Computed values

Hf₈MnCo₂ [C2/m, No. 12] was studied in DFT-r2SCAN, where its nearest neighbours (Hf–Co) equals 2.40 Å and its nearest neighbours (Hf–Mn) equals 2.58 Å. Pt3Ga2Sb [Cmcm] was studied in DFT-r2SCAN, where its width of hyperbolic range equals 0.00 eV and its mean interband ε2 from 800 to 2500 nm equals 43. Within DFT-r2SCAN, Sr₂PtCuN [P4/mmm, No. 123] is found to have a resistivity times mean free path along worst axis of 102 ×10⁻¹⁶ Ω m². Within DFT-r2SCAN, Sc₄AgAu₅ [P4/mmm, No. 123] is found to have an interband ε2 (0.5 eV) of 70, an interband ε2 (0.75 eV) of 40, an interband ε2 (1 eV) of 18, an interband ε2 (1.25 eV) of 11, an interband ε2 (1.5 eV) of 11 and an interband ε2 (2 eV) of 9.2. Within DFT-r2SCAN, MgZr₄Pd [P4/mmm, No. 123] is found to have a resistivity times mean free path along worst axis of 29.0 ×10⁻¹⁶ Ω m². Within r2SCAN+rVV10, RbNpSeS [R3m, No. 160] is found to have an electron density of states mass of 0.96 m_e, an effective density of conduction states at 300 K of 2.3e+19 per cm³, a distance to the next conduction band of its spin of 0.00 eV, a distance to the conduction bottom of the other spin of 0.53 eV, a hole mass of 1.4 m_e and a hole density of states mass of 2.0 m_e. Within DFT-r2SCAN, Zr₅NbC₆ [C2/m, No. 12] is found to have an electrons per atom (filled shells, Zr 4d) of 2.8, an electrons per atom (filled shells, Nb 4d) of 3.7, an electrons per atom (filled shells, C 2p) of 3.3 and a band centre from the Fermi level (filled shells, C 2p) of -3.12 eV. YSc2In [P4/mmm] was studied in DFT-r2SCAN, where its nearest neighbours (Sc–Sc) equals 3.28 Å and its nearest neighbours (Y–In) equals 3.28 Å. Within DFT-r2SCAN, Li₂GeTeO₆ [R3, No. 146] is found to have a gap slope with pressure of 43.2 meV/GPa, a calculated gap slope with log volume of -3.36 eV, a calculated least direct gap slope with log volume of -3.61 eV and a hydrostatic bulk modulus of 77.9 GPa. Within r2SCAN+rVV10, Rb₈Pt₃O₈ [C2/m, No. 12] is found to have a mean Bader charge (Rb) of 0.83 e, a mean Bader charge (Pt) of 0.61 e and a mean Bader charge (O) of -1.06 e. Within DFT-r2SCAN, Li3Mg2USe6 [C2/m] is found to have a volume of 21.3 Å³ per atom. Within DFT-r2SCAN, Nb₄GeB [P4/mcc, No. 124] is found to have a colour CIELAB (L*) of 80, a colour CIELAB (a*) of 1, a colour CIELAB (b*) of 3 and a colour CIELAB (C*) of 3.